First-principles data

N dangling bond backed by three Ga, with the N replaced by S, near the Si3N4/polar GaN interfaces, distance from interface 2 1.0 Å, within GaN, (000-1) N-face in contact with Si3N4
functional: HSE06 hybrid DFT
remark: one site in one model
net spin moment, q = +1: 1 μ_B
minimum bond length at the S atom (S–Ga bond), charge state +1: 2.224 Å
intrinsic atomic orbital (IAO) partial charge of S in charge state +1: -0.13 e
largest local magnetic moment by Hirshfeld analysis, on N, charge state +1: 0.70 μ_B

V_Ga near the SiO2/GaN(1-100) interface, d = 4.3 Å from interface 2 into GaN, NN: 4 N
functional: HSE06 hybrid DFT
remark: one site in one model; the defect moves or rebonds away from this site
net spin moment, q = +3: 0.00 μ_B
closest N–N distance across the vacancy at charge +3: 1.11 Å

interstitial O near the interface of amorphous Al2O3 on amorphous InGaZnO4, 1.5 Å into the amorphous InGaZnO4 from interface 2, bonded to 1 Al + 1 O at charge 0, bonded to 1 Al + 2 In at charge -2
functional: HSE06 hybrid DFT
remark: one site in one model
net spin moment, q = -1: 1 μ_B
minimum bond length at the O atom (O–Al bond), charge state -1: 1.861 Å
intrinsic atomic orbital (IAO) partial charge of O in charge state -1: -0.60 e
largest local magnetic moment by Hirshfeld analysis, on O, charge state -1: 0.66 μ_B

Ge dangling bond (backed by two Si and one Ge) with B in place of the Ge near the interface of SiO2 on relaxed Si0.25Ge0.75(001), in the Si0.25Ge0.75, 1.4 Å away from interface 1
functional: HSE06 hybrid DFT
remark: one site in one model
net spin moment, q = 0: 0.00 μ_B
minimum bond length at the B atom (B–Si bond), charge state 0: 2.024 Å
intrinsic atomic orbital (IAO) partial charge of B in charge state 0: -0.41 e

nitrogen on the oxygen site with added fluorine near the interface of a-HfO2 on a-In2O3, 5.5 Å into the a-In2O3 from interface 1
functional: HSE06 hybrid DFT
remark: one site in one model
net spin moment, q = +4: 0.00 μ_B

interstitial hydrogen close to the interface of a HfO2/SiO2 bilayer on (001)-oriented Si0.75Ge0.25 biaxially strained to the Si lattice constant, depth 1.4 Å into a-SiO2 above interface 1, the upper Si0.75Ge0.25(001) face, Si coordination 2 at charge +1 and 1 at charge -1
functional: HSE06 hybrid DFT
remark: one site in one model; its rebonding leaves an atom further out short of a bond
net spin moment, q = 0: 1 μ_B
minimum bond length at the H atom (H–Si bond), charge state 0: 1.487 Å
intrinsic atomic orbital (IAO) partial charge of H in charge state 0: -0.16 e
largest local magnetic moment by Hirshfeld analysis, on Si, charge state 0: 0.48 μ_B

one P atom on free-standing pristine monolayer 1H-WS2, at the transition state for passing through
functional: rev-vdW-DF2 on r²SCAN+rVV10 geometries
remark: the spin state depends on the k-mesh
magnetic moment from the integrated net spin density: 1 μ_B

out-of-plane pair of neighboring C_S substitutions in unsupported monolayer 2H-MoS2
functional: HSE06 hybrid DFT
remark: such sites, shapes and spins missed their lab check
total spin moment, charge state +1: 1 μ_B
total spin moment, charge state 0: 0.0 μ_B
total spin moment, charge state -1: 1 μ_B
total spin moment, charge state -2: 0.0 μ_B

H_i in the interfacial region of Al2O3 on Ge(001), Al2O3 on the lower Ge(001) face, interface 2, 6.8 Å into the Ge, bonded to 2 Ge for q = +1, to 1 Ge for q = -1
functional: HSE06 hybrid DFT
remark: one site in one model
net spin moment, q = 0: 1 μ_B
minimum bond length at the H atom (H–Ge bond), charge state 0: 1.679 Å
intrinsic atomic orbital (IAO) partial charge of H in charge state 0: -0.07 e
largest local magnetic moment by Hirshfeld analysis, on Ge, charge state 0: 0.20 μ_B

interstitial Si atom in the vicinity of the SiO2/Si3N4 interface, 2.3 Å inward from interface 1 in amorphous Si3N4, bonded to 2 N at q = +2 and to 1 N + 3 Si at q = -2
functional: HSE06 hybrid DFT
remark: one site in one model; its rebonding leaves an atom further out short of a bond
net spin moment, q = +2: 0.00 μ_B
minimum bond length at the Si atom (Si–N bond), charge state +2: 1.805 Å
intrinsic atomic orbital (IAO) partial charge of Si in charge state +2: 0.76 e

near-interface Si vacancy in Si2N2O/Si(001), Δz = 3.5 Å into Si from interface 2, site with coordination 4 (all Si)
functional: HSE06 hybrid DFT
remark: one site in one model
net spin moment, q = 0: 0.00 μ_B
closest Si–Si distance across the vacancy at charge 0: 2.44 Å

interface-adjacent O vacancy for o-Hf0.5Zr0.5O2(100) on a-Al2O3, at a depth of 3.9 Å in amorphous Al2O3 from interface 2, 3-fold coordinated by Al
functional: HSE06 hybrid DFT
remark: one site in one model
net spin moment, q = +1: 1 μ_B
closest Al–Al distance across the vacancy at charge +1: 2.83 Å
largest local magnetic moment by Hirshfeld analysis, on Al, charge state +1: 0.20 μ_B

oxygen vacancy with added fluorine near the interface between Si4O5N2 and (001) silicon, 0.6 Å from interface 2 on the Si side
functional: HSE06 hybrid DFT
remark: one site in one model
net spin moment, q = -1: 0.00 μ_B
minimum bond length at the F atom (F–Si bond), charge state -1: 1.669 Å
intrinsic atomic orbital (IAO) partial charge of F in charge state -1: -0.57 e

a Si vacancy with N in place of C beside it near the interface of SiO2 on the polar faces of 4H-SiC, 3.2 Å into the 4H-SiC from interface 1, the Si face, (0001), of 4H-SiC against SiO2
functional: HSE06 hybrid DFT
remark: one site in one model
net spin moment, q = -3: 0.00 μ_B

interstitial H near the HfO2/In-terminated InAs(001) interface, 0.8 Å into the amorphous HfO2 from interface 1, the upper cation-terminated (001) face of InAs against HfO2, bonded to 1 O at charge +1, bonded to 1 Hf + 1 In at charge -1
functional: HSE06 hybrid DFT
remark: one site in one model
net spin moment, q = -1: 0.00 μ_B
minimum bond length at the H atom (H–In bond), charge state -1: 1.818 Å
intrinsic atomic orbital (IAO) partial charge of H in charge state -1: -0.22 e

O vacancy with 2 N in place of 2 O beside it near the interface of amorphous Al2O3 on monolayer MoS2, 1.5 Å into the a-Al2O3 from interface 1
functional: HSE06+D3(BJ)
remark: one site in one model
net spin moment, q = +1: 1 μ_B
largest local magnetic moment by Hirshfeld analysis, on N, charge state +1: 0.77 μ_B

C substituting for O together with added H near the amorphous SiO2/amorphous InGaZnO4 interface (structural model 2), 3.4 Å into the a-InGaZnO4 from interface 2
functional: HSE06 hybrid DFT
remark: one site in one model; the passivant doesn't stay bonded at the defect
net spin moment, q = +7: 0.00 μ_B

near-interface V_O–H defect in the HfO2/GaN(0001) stack, interface 1 between GaN (Ga face, (0001)) and amorphous HfO2, 0.8 Å into the HfO2
functional: HSE06 hybrid DFT
remark: one site in one model
net spin moment, q = -1: 0.00 μ_B
minimum bond length at the H atom (H–Hf bond), charge state -1: 1.921 Å
intrinsic atomic orbital (IAO) partial charge of H in charge state -1: -0.22 e

a Si vacancy near the interface of pseudomorphic Ge on Si(001), 3.4 Å into the Si from interface 1, at a site bonded to 4 Si
functional: HSE06 hybrid DFT
remark: one site in one model
net spin moment, q = 0: 0.00 μ_B
closest Si–Si distance across the vacancy at charge 0: 2.94 Å

one N2 molecule on free-standing pristine graphene, physically adsorbed
functional: r²SCAN+rVV10
magnetic moment from the integrated net spin density: 0.00 μ_B

N-decorated O vacancy near the interface of Al2O3 with 4H-SiC(0001), 0.8 Å into the amorphous Al2O3 from interface 1, the Si face (0001) of 4H-SiC against Al2O3
functional: HSE06 hybrid DFT
remark: one site in one model
net spin moment, q = -1: 0.00 μ_B
minimum bond length at the N atom (N–Si bond), charge state -1: 1.673 Å
intrinsic atomic orbital (IAO) partial charge of N in charge state -1: -1.13 e

ordinary As-As bond with an additional sulfur atom close to the interface between an Al2O3 overlayer and As-terminated In0.5Ga0.5As(001), 1.2 Å beneath the top (001) surface of In0.5Ga0.5As, As-terminated, in contact with Al2O3, interface 1
functional: HSE06 hybrid DFT
remark: one site in one model; the passivant doesn't stay bonded at the defect
net spin moment, q = +1: 1 μ_B
minimum bond length at the S atom (S–Al bond), charge state +1: 2.325 Å
intrinsic atomic orbital (IAO) partial charge of S in charge state +1: -0.36 e
largest local magnetic moment by Hirshfeld analysis, on As, charge state +1: 0.55 μ_B

near-interface Si vacancy in Si3N4/Si(001), Δz = 5.4 Å into Si from interface 1, site with coordination 4 (all Si)
functional: HSE06 hybrid DFT
remark: one site in one model
net spin moment, q = -1: 1 μ_B
closest Si–Si distance across the vacancy at charge -1: 2.65 Å
largest local magnetic moment by Hirshfeld analysis, on Si, charge state -1: 0.21 μ_B

an extra Ag atom in hydrogenated amorphous silicon carbide (SiC:H) with 42% H, charge 0, mean over cells
functional: r2SCAN meta-GGA
remark: the glass is a bond-switching model; charge or spin leaves the guest in some cells
net spin moment at the transition state of migration: 1 μ_B
first-neighbor distance of Ag at the saddle point for migration: 1.96 Å
strain energy of the amorphous host at the migration saddle point: 0.74 eV

antimony atom replacing hafnium in a free-standing 1T-HfS2 monolayer
functional: HSE06 hybrid DFT
remark: such sites, shapes and spins missed their lab check
total spin moment, charge state +1: 0.0 μ_B
distance from Sb to the nearest S atom, charge state q = +1: 2.51 Å
net atomic charge of Sb from Bader analysis, charge state +1: 1.82 e
total spin moment, charge state 0: 1 μ_B
distance from Sb to the nearest S atom, charge state q = 0: 2.58 Å
net atomic charge of Sb from Bader analysis, charge state 0: 1.60 e

O_i in the interfacial region of HfO2 on Si(001), 0.7 Å into the Si from interface 1, the upper (001) face of Si against HfO2, bonded to 2 Hf + 1 Si at charge 0, bonded to 3 Hf at charge -2
functional: HSE06 hybrid DFT
remark: one site in one model; its rebonding leaves an atom further out short of a bond; its depth differs with its charge
net spin moment, q = -1: 1 μ_B
minimum bond length at the O atom (O–Si bond), charge state -1: 1.649 Å
intrinsic atomic orbital (IAO) partial charge of O in charge state -1: -0.90 e
largest local magnetic moment by Hirshfeld analysis, on Si, charge state -1: 0.46 μ_B

one S atom on free-standing graphene with a single C vacancy whose 3 rim atoms are replaced by N, where it comes down on the surface
functional: HSE06-D3(BJ) on r²SCAN+rVV10 geometries
magnetic moment from the integrated net spin density: 1 μ_B

O interstitial near the interfaces of a Hf0.5Zr0.5O2/SiO2/Si(001) gate stack, SiO2 on the lower Si(001) face, interface 4, 0.1 Å into the Si, bonded to 2 Si for q = 0, to 2 Si for q = -2
functional: HSE06 hybrid DFT
remark: one site in one model; its depth differs with its charge
net spin moment, q = -2: 0.00 μ_B
minimum bond length at the O atom (O–Si bond), charge state -2: 1.564 Å
intrinsic atomic orbital (IAO) partial charge of O in charge state -2: -0.95 e

a Ga vacancy near the interface of pseudomorphic Al0.25Ga0.75N on GaN(0001), 3.5 Å into the Al0.25Ga0.75N from interface 2, the N face, (000-1), of GaN against Al0.25Ga0.75N, at a site bonded to 4 N
functional: HSE06 hybrid DFT
remark: one site in one model; the defect moves or rebonds away from this site
net spin moment, q = +4: 1 μ_B
closest N–N distance across the vacancy at charge +4: 1.26 Å
largest local magnetic moment by Hirshfeld analysis, on N, charge state +4: 0.75 μ_B

In in place of Al close to the boundary between an amorphous Al2O3 film and the underlying bixbyite-structure In2O3(001), at a depth of 0.9 Å in amorphous Al2O3 from interface 1, 4-fold coordinated by O
functional: HSE06 hybrid DFT
remark: one site in one model
net spin moment, q = 0: 0.00 μ_B
minimum bond length at the In atom (In–O bond), charge state 0: 2.001 Å
intrinsic atomic orbital (IAO) partial charge of In in charge state 0: 1.27 e

a Ga vacancy near the interface of SiO2 on the polar faces of Al0.25Ga0.75N, 5.8 Å into the Al0.25Ga0.75N from interface 1, the metal face, (0001), of Al0.25Ga0.75N against SiO2, at a site bonded to 4 N
functional: HSE06 hybrid DFT
remark: one site in one model
net spin moment, q = -1: 2 μ_B
closest N–N distance across the vacancy at charge -1: 3.44 Å
largest local magnetic moment by Hirshfeld analysis, on N, charge state -1: 0.74 μ_B

an As dangling bond (backed by two Ga) with S in place of the As near the interface of Al2O3 on As-terminated GaAs(001), 0.7 Å into the GaAs from interface 1, the upper As-terminated (001) face of GaAs against Al2O3
functional: HSE06 hybrid DFT
remark: one site in one model
net spin moment, q = +2: 0.00 μ_B
minimum bond length at the S atom (S–As bond), charge state +2: 2.349 Å
intrinsic atomic orbital (IAO) partial charge of S in charge state +2: -0.20 e